{"formula": "InAl4GaTe3Se3", "sg": "Cm", "xc": "r2SCAN+D3(BJ)", "energy of formation [eV/atom]": -0.58}